Calculated properties

compound & system & method & remark & result \\
\hline
Si(111) slab whose topmost Si atoms each carry one H & reaction Si-H* + AlMe2(OiPr) → Si-AlMe(OiPr)* + CH4 (ligand exchange on a hydrogen-ended surface), 1.15 nm² cell & transition-state theory on HSE06-D3(BJ)//r2SCAN+rVV10 with a ωB97M-V cluster correction & not checked against measurements & log10(k$_{f}$/s⁻¹) at 100 °C starting from the adsorbed pre-reaction complex -8.5; log10(k$_{f}$/s⁻¹) at 200 °C starting from the adsorbed pre-reaction complex -4.3; log10(k$_{f}$/s⁻¹) at 300 °C starting from the adsorbed pre-reaction complex -1.5; log10(k$_{f}$/s⁻¹) at 400 °C starting from the adsorbed pre-reaction complex 0.4 \\
clean Si(001)-2×1 capped by two atomic layers of Ge & reaction PH3(g) → PH2* + H* (dissociative adsorption) at the two atoms of one dimer (bare Ge and bare Ge), 2.36 nm² cell & transition-state theory on r2SCAN+rVV10 & this method missed its lab check on barriers & lg(k/s⁻¹), adsorbed state → TS, at 800 °C 8.2; lg(k/s⁻¹), adsorbed state → TS, at 1000 °C 8.9 \\